First-principles data

According to PET-MAD-S 1.6 (machine-learned potential), Au2Ag6Bi (Immm) (+1.5% shear strain between [100] and [001]) has an E_strain of 0.352 meV/atom and a shear stress of 0.400 GPa. According to SevenNet-l3i5 (machine-learned potential), tetragonal Ni₈Nb (I4/mmm) (+1.5% biaxial strain in the (100) plane) has an E_strain of 4.843 meV/atom and an average in-plane stress (σ_xx + σ_yy)/2 (tensile > 0) of 4.474 GPa. According to PET-MAD-S 1.6+D3(BJ) (machine-learned potential), cubic Na₃TeF (Pm3̄m) (+1.5% biaxial strain in the (001) plane) has an E_strain of 2.494 meV/atom and an average in-plane stress (σ_xx + σ_yy)/2 (tensile > 0) of 1.352 GPa. According to HSE, tetragonal AlPt₂Ti (P4/mmm) (-2% biaxial strain in the (001) plane) (remark: doubtful) has an E_strain of 14.59 meV/atom. At the MACE-MPA-0 (machine-learned potential) level, Ba2PtO2F2 (I4/mmm) (-3.6% biaxial strain in the (110) plane) shows an E_strain of 17.05 meV/atom and an average in-plane stress (σ_xx + σ_yy)/2 (tensile > 0) of -4.428 GPa. According to PET-OMat-S (machine-learned potential), monoclinic In₈Al₂P₈BiSb (Pm) (-2% biaxial strain in the (010) plane) has an E_strain of 7.455 meV/atom and an average in-plane stress (σ_xx + σ_yy)/2 (tensile > 0) of -2.240 GPa. According to PET-OMat-S (machine-learned potential), wurtzite BeO (P63mc) (-2.4% uniaxial strain along [1-100]) has an E_strain of 4.730 meV/atom and a longitudinal stress in uniaxial tension (+) or compression (−) of -8.941 GPa. At the EAM (force field) level, cubic PtCo₄Mo (F4̄3m) (+2% biaxial strain in the (001) plane) shows an E_strain of 7.363 meV/atom and an average in-plane stress (σ_xx + σ_yy)/2 (tensile > 0) of 4.543 GPa. At the MEAM (force field) level, V2Pt3 (Immm) (-1.5% biaxial strain in the (100) plane) shows an E_strain of 12.83 meV/atom and an average in-plane stress (σ_xx + σ_yy)/2 (tensile > 0) of -9.808 GPa. According to WC, In2Ga3As5 (Imm2) (+2% biaxial strain in the (001) plane) has an E_strain of 5.510 meV/atom and an average in-plane stress (σ_xx + σ_yy)/2 (tensile > 0) of 1.692 GPa. According to PET-OMat-S (machine-learned potential), rhombohedral Ti₂W₃Si₂C₇ (R3m) (+2% uniaxial strain along [0001], other dimensions held) has an E_strain of 5.387 meV/atom and a longitudinal stress in uniaxial tension (+) or compression (−) of 6.998 GPa. At the SevenNet-0 (machine-learned potential) level, trigonal Mg₇CdS₆Se₂ (P3m1) (+2% biaxial strain in the (0001) plane) shows an E_strain of 5.607 meV/atom and an average in-plane stress (σ_xx + σ_yy)/2 (tensile > 0) of 1.794 GPa. According to PET-OMAD-S (machine-learned potential), SiO2 (Ia-3d) (-1.5% biaxial strain in the (111) plane) has an E_strain of 2.363 meV/atom and an average in-plane stress (σ_xx + σ_yy)/2 (tensile > 0) of -1.257 GPa. According to Stillinger-Weber (force field), monoclinic Hg₄CdZnS₂Se₄ (Cm) (+4.5% biaxial strain in the (100) plane) has an E_strain of 30.45 meV/atom and an average in-plane stress (σ_xx + σ_yy)/2 (tensile > 0) of 4.041 GPa. According to r2SCAN+D3(BJ), orthorhombic C₈H₁₀ (Pbca) (-4.5% biaxial strain in the (100) plane) has an E_strain of 1.571 meV/atom and an average in-plane stress (σ_xx + σ_yy)/2 (tensile > 0) of -0.603 GPa. At the GFN1-xTB (tight binding) level, trigonal Al₂In₄P₅As (P3m1) (-1.6% biaxial strain in the (0001) plane) shows an E_strain of 4.853 meV/atom and an average in-plane stress (σ_xx + σ_yy)/2 (tensile > 0) of -1.973 GPa. According to GGA-PBEsol, A15 SnV₃ (-0.5% biaxial strain in the (111) plane) has an E_strain of -0.016 meV/atom and an average in-plane stress (σ_xx + σ_yy)/2 (tensile > 0) of 0.019 GPa. According to r²SCAN, tetragonal NiPt₂Co₃Pd₂ (I4̄m2) (+1.5% biaxial strain in the (100) plane, other dimensions held) (remark: doubtful) has an E_strain of 6.694 meV/atom. According to GFN1-xTB (tight binding), monoclinic InAlGa₆As₇Sb (Cm) (-1.5% uniaxial strain along [001], other dimensions held) has an E_strain of 1.724 meV/atom and a longitudinal stress in uniaxial tension (+) or compression (−) of -1.516 GPa. According to MACE-MPA-0 (machine-learned potential), W4Ru2CoCu (Amm2) (+2% uniaxial strain along [001]) has an E_strain of 4.382 meV/atom and a longitudinal stress in uniaxial tension (+) or compression (−) of 4.867 GPa. At the MEAM (force field) level, cubic Fe₁₅Pt (Pm3̄m) (+1% uniaxial strain along [001]) shows an E_strain of 0.576 meV/atom and a longitudinal stress in uniaxial tension (+) or compression (−) of 1.522 GPa. According to PET-MAD-S 1.6 (machine-learned potential), HfZr2Pd4As4 (Pm) (+0.75% uniaxial strain along [001]) has an E_strain of 0.480 meV/atom and a longitudinal stress in uniaxial tension (+) or compression (−) of 1.069 GPa. According to GGA-PBEsol, orthorhombic SnPb₃SeTe₂S (Pmm2) (+1.6% biaxial strain in the (001) plane, other dimensions held) has an E_strain of 5.065 meV/atom and an average in-plane stress (σ_xx + σ_yy)/2 (tensile > 0) of 1.691 GPa. At the LAK level, trigonal Hg₅MgSeTe₅ (P3m1) (-1.5% uniaxial strain along [1-100]) shows an E_strain of 0.877 meV/atom and a longitudinal stress in uniaxial tension (+) or compression (−) of -0.533 GPa.